Formula  Case  Theory  Remark  Equilibrium charge state for E_F = E_VBM of a-InGaZn4O7 [e]  Stable charge state at the CBM of amorphous InGaZn4O7 [e]
extra O atom at an interstitial site near the amorphous Al2O3/amorphous InGaZn4O7 interface  2.3 Å into the amorphous Al2O3 from interface 2, bonded to 3 Al at charge 0, bonded to 3 Al at charge -2  HISS  one site in one model; shallow levels aren't counted; the defect moves or rebonds away from this site  0.00  -2